## the gas-phase ligand exchange Ir(cod)Cp + AlCl3 → Ir(cod)Cl + AlCpCl2, cod: 1,5-cyclooctadiene
ωB97M-V//ωB97X-D3(BJ) results
remark: not checked against measurements
molar reaction enthalpy Δ_rH at T = 298 K: 161.5 kJ/mol
free enthalpy of reaction Δ_rG at 100 °C and 1 bar: 148.3 kJ/mol
free enthalpy of reaction Δ_rG at 200 °C and 1 bar: 145.0 kJ/mol
free enthalpy of reaction Δ_rG at 300 °C and 1 bar: 141.6 kJ/mol
free enthalpy of reaction Δ_rG at 400 °C and 1 bar: 138.3 kJ/mol

## α-cristobalite SiO2(101) with 4.9 single silanols per nm², band of the O-H stretch of OH bonded to Hf and Si (one mode per cell) at the reacting site after the step Hf-O-H* + ZnEt2 → Hf-O-ZnEt* + C2H6 (earlier: HfCl4 binds at O-H and loses Cl as HCl, then H2O replaces the grafted group's Cl with OH, releasing HCl (three times)), 1.6 nm² cell
DFT-PBEsol results
remark: not checked against measurements; another conformer than in r2SCAN+rVV10; the product may have lower forms; rough, from few k-points
sum of the two in-plane components of the infrared intensity per cell: 220 km/mol

## diamond cubic Si (Fd-3m), Bi on Si's site next to Te on Si's site, charge 0, spin 1/2, about C3v symmetry, nucleus: Si with 4 Si at 2.34 to 2.36 Å, 5.74 Å from the atom with the most spin, mean of 3 alike
r2SCAN on HSE06 geometries results
remark: probably depends on the cell's size
net spin within the atom's Voronoi cell: 0.006 electrons

## hydroxylated monoclinic HfO2(001), with 7.6 bridging OH per nm², surface O atom (bonded to 2 Hf, and to Hf of the adsorbate; 0.1 Å below the adsorbate-free surface's top heavy atom; O-Hf 2.13 to 2.15 Å, O-adsorbate Hf 2.00 Å) beside the adsorbed product of the step O-H* + O-Hf(NMe2)3* → (O)2Hf(NMe2)2* + HNMe2 (earlier: Hf(NMe2)4 binds at O-H and loses NMe2 as HNMe2), coverage 0.95 per nm²
r2SCAN on r2SCAN+rVV10 geometries results
remark: the product may have lower forms
O Bader charge (ground state): -1.31 e
final-state Bader charge of O, including the core-hole charge: -0.79 e

## bare Pt(111) substrate, ordered monolayer of the phosphonic acid C11H25O3P (R-PO(OH)2 → RPO3H* + ½ H2, R = undecyl)
r2SCAN+rVV10 on rev-vdW-DF2 geometries results
remark: not checked against measurements; a small difference, which magnifies errors
differential reaction energy per molecule from 3.75 to 4.28 molecules/nm² (negative = favorable): -1.3 eV

## β-Ga2O3, vacancy-Al pair (V_O–Al_Ga), CN(O site) = 3 Ga at 1.91 Å on average, CN(Ga site) = 6 O at 2.00 Å on average, total moment 1 μ_B in the +1 charge state and 0 μ_B in the 0 charge state, using the metastable structure of the 0 charge state
HISS + one-dimensional multiphonon theory with HSE06 coupling results
remark: one charge is never the lowest (negative U); the pair isn't bound at some charges; one vibration describes it poorly; near or past the s-wave limit, so it only shows fast capture; such values missed their lab check badly, and real capture can be far faster
electron trapping cross-section at 300 K, direct multiphonon mechanism, trap charge +1 before capture: 1.3e-12 cm²

## a-InGaZnO4 with 6.9 surface OH sites per nm², band of the antisymmetric N-C stretch of CH3 bonded to N (mixed with the rock of CH3 bonded to N; one mode per cell) at the reacting site before the step O-H* + O-SiMe2(NMe2)* → (O)2SiMe2* + HNMe2 (earlier: SiMe2(NMe2)2 binds at O-H and loses NMe2 as HNMe2), 1.2 nm² supercell
r2SCAN+rVV10 results
remark: such values missed their lab check in r2SCAN+rVV10; one small patch, and a learned potential made the glass
harm. freq.: 1159 cm⁻¹

## amorphous In-Ga oxide (In:Ga = 1:2), Ga atom (neighbours O at 1.82, 1.88, 1.91 and 1.92 Å; nearest metal Ga at 2.99 Å; 2.25 Å from the defect) at an O vacancy (charge +2; the missing O was bonded to 3 Ga; nearest metals Ga at 2.0 Å, Ga at 2.1 Å, Ga at 2.2 Å, In at 3.2 Å and Ga at 3.7 Å)
r2SCAN ΔSCF results
remark: not checked against measurements; a learned potential made the glass; includes a lasting rearrangement of the glass; without the cell's charged background, about 0.2 eV higher per unit of positive charge
E_B(Ga 2p) − ⟨E_B(Ga 2p, defect-free film)⟩: 0.83 eV

## w-AlN, H-Y pair (H_i–Y_Al), charge 0, spin 1/2, about Cs symmetry, nucleus: N with 4 Al at 1.89 to 1.93 Å and 1 H at 2.04 Å, 2.04 Å from the atom with the most spin, mean of 2 alike
DFT-HSE06 results
remark: this charge is never the stable one
net p-electron spin within the atom's projector augmented-wave sphere: 0.060 electrons

## amorphous Ga-Zn mixed oxide with a molar Ga-to-Zn ratio of 5:1, Ga atom (neighbours O at 1.87, 1.88, 1.91, 1.92 and 2.03 Å; nearest metal Ga at 2.81 Å), melt-quench model no. 4, without defects
DFT-r2SCAN results
remark: not checked against measurements; a learned potential made the glass
initial-state chemical shift of the Ga 1s binding energy from its mean in the defect-free film: -0.26 eV

## single Ru adatom on Ru(10-15) with O preadsorbed at 13.3 × 10¹⁴ atoms/cm², 1.35 nm² surface supercell
rev-vdW-DF2 results
remark: this method missed its lab check on clean surfaces; the layer rearranges into a higher form than its reference, and a lower one may exist; the search may have missed a lower arrangement of the layer
formation energy referenced to solid Ru: 0.74 eV
ΔE_ads relative to the clean surface (positive = weaker adsorption): 0.32 eV

## an extra Ir atom in porous organosilicate glass (SiCOH) with two methyl groups to three Si, charge 0, mean over cells
PBEsol on r2SCAN geometries results
remark: not checked against measurements; the glass is a bond-switching model; a saddle is unconfirmed
E_m (10 Å, from lowest-energy site): 1.90 eV